Si at the Σ13 (510)[001] symmetric tilt grain boundary in bcc W, one solute atom per 0.77 nm²
functional: r2SCAN meta-GGA
remark: not checked against measurements
E(solute at its most stable site on either fracture surface) − E(solute on a substitutional site in bulk W): -2.94 eV